{"formula": "hydroxylated α-Al2O3(0001), with 15.3 bridging OH per nm², then modified (OH replaced by Cl: 0.7 per nm²)", "case": "recoil ejection of Cl from the surface, kick along the outward normal to the Cl atom, which has 1 Cl-Al bond to the surface and is outermost, 1.37 nm² cell at 0 K, one trajectory after a recoil of 6.358 eV", "xc": "r²SCAN molecular dynamics", "greatest force pulling the Cl back [eV/Å]": 0.98, "rise of the Cl at the greatest force [Å]": 1.27, "angle of its flight from the normal (as the Cl comes clear) [degrees]": 3, "kinetic energy of its lateral motion (as the Cl comes clear) [eV]": 0.01, "kinetic energy of the slab (as the Cl comes clear) [eV]": 0.26, "largest displacement in the slab (as the Cl comes clear) [Å]": 0.51}
{"formula": "initially clean Mo(110) with 4.8 Cl atoms added per nm²", "case": "recoil ejection of Cl from the surface, kick along the outward normal to the Cl atom, which has 3 Cl-Mo bonds to the surface and lies 0.01 Å below the highest atom, 0.84 nm² cell at 0 K, one trajectory after a recoil of 4.749 eV", "xc": "r²SCAN molecular dynamics", "greatest force pulling the Cl back [eV/Å]": 2.07, "rise of the Cl at the greatest force [Å]": 0.78, "angle of its flight from the normal (as the Cl comes clear) [degrees]": 5, "kinetic energy of its lateral motion (as the Cl comes clear) [eV]": 0.01, "kinetic energy of the slab (as the Cl comes clear) [eV]": 0.08, "largest displacement in the slab (as the Cl comes clear) [Å]": 0.13}